Calculations on titanium in an interstitial position (Ti_i) in baddeleyite-type hafnium oxide (spin-1/2 center with charge +1 and approximate inversion symmetry (Ci)) with PBEsol on HSE06 geometries yield a net spin on all the Hf atoms of 0.17 electrons, a net spin on all the O atoms of 0.25 electrons and a net spin on all the Ti atoms of 0.58 electrons.
Calculations on the vacancy–vacancy complex (Va_O–Va_Hf) in hafnium silicate (space group I4_1/amd) (Q = -3, S = 1/2, point group ~Cs) with r2SCAN on HSE06 geometries yield a net spin on all the Hf atoms of 0.06 electrons, a net spin on all the O atoms of 0.32 electrons and a net spin on all the Si atoms of 0.62 electrons.